First-principles data

r²SCAN gives tetragonal LiBe₄H₅(BH₄)₄ (P-4, tetragonal) an E_form of -0.16 eV per atom.
r²SCAN predicts that rhombohedral Ti₂Mo₃Al₅ (R-3m, rhombohedral) has an E_form of -0.24 eV per atom.